Computed values

crystal  symmetry  theory  remark  result
BaAu4In2Al  R-3m  r²SCAN  -  V/N 23.1 Å³ per atom
PtCuZn  P3m1  r²SCAN  -  DOS at the Fermi level (SOC included) 0.25 per eV per atom; cohesive energy including spin-orbit coupling 3.83 eV per atom
EuMn2As2  P-3m1  r²SCAN+U  -  ⟨μ_spin(Eu)⟩ including induced moments 7.02 Bohr magnetons; ⟨μ_spin(Mn)⟩ including induced moments 4.59 Bohr magnetons
CaHfIr2Al  I-4m2  r²SCAN  -  V/N 20.0 Å³ per atom
Fe3Ni  P2/m  r²SCAN  -  R(450 nm) 54 %; R(550 nm) 55 %; R(633 nm) 59 %; R(650 nm) 60 %
Hf2NiC  Cmcm  r²SCAN  -  ρλ along the worst axis 45.3 ×10⁻¹⁶ Ω m²
LaScNi2  R-3m  r²SCAN  -  absolute value of the nuclear quadrupole coupling constant of scandium 33.9 MHz; highest ν_NQR(Sc) 7.26 MHz; electric field gradient Vzz at Ni 1.90 ×10²¹ V/m²; EFG asymmetry parameter η at the Ni site 0.00; absolute value of the nuclear quadrupole coupling constant of nickel 7.43 MHz; highest ν_NQR(Ni) 3.72 MHz
BaPd2Sb2  P2_1/m  r²SCAN+rVV10  -  ε″ (interband, 0.5 eV) 64; ε″ (interband, 0.75 eV) 35; ε″ (interband, 1 eV) 28; ε″ (interband, 1.25 eV) 20; ε″ (interband, 1.5 eV) 11; ε″ (interband, 2 eV) 8.2
ZrGa3  I4/mmm  r²SCAN  metallic, and in good metals electrons carry most of the heat  Pugh's ratio B/G 1.32; longitudinal sound velocity 5.49 km/s; shear sound velocity 3.37 km/s; average sound velocity 3.72 km/s; Debye characteristic temperature 429 K; minimum lattice thermal conductivity κ_min 1.0 W/(m K)
MgCo3P8O24  C2  r²SCAN+U  -  electric field gradient Vzz at Mg 0.60 ×10²¹ V/m²; EFG asymmetry parameter η at the Mg site 0.33; absolute value of the nuclear quadrupole coupling constant of magnesium 2.91 MHz; highest ν_NQR(Mg) 0.856 MHz
ScZrZn4  Immm  r²SCAN  -  ρλ along the worst axis 14.8 ×10⁻¹⁶ Ω m²
Ca3Rh2In3  P-62m  r²SCAN  -  ε″ (interband, 0.5 eV) 61; ε″ (interband, 0.75 eV) 34; ε″ (interband, 1 eV) 24; ε″ (interband, 1.25 eV) 11; ε″ (interband, 1.5 eV) 9.9; ε″ (interband, 2 eV) 11
SrMgAu2Zn  I-4m2  r²SCAN  -  V/N 22.3 Å³ per atom
Sc3HfSb4  Cmmm  r²SCAN+rVV10  -  Sc 3d orbital occupancy per atom 1.9; barycentre of the filled part of the Sc 3d band referenced to the Fermi energy -2.60 eV; Hf 5d orbital occupancy per atom 3.0; Sb 5s orbital occupancy per atom 1.6; barycentre of the filled part of the Sb 5s band referenced to the Fermi energy -9.94 eV; Sb 5p orbital occupancy per atom 3.9
Pd2ZnAl  P4/mmm  r²SCAN  -  ratio of absorption cross-section to particle volume for a small sphere suspended in water at wavelengths of 400 to 700 nm 39 μm²/μm³; ratio of absorption cross-section to particle volume for a small sphere suspended in water at wavelengths of 700 to 1350 nm 1.5 μm²/μm³
Nb2CrPt9  P4/mmm  r²SCAN  -  ΔHf -0.58 eV per atom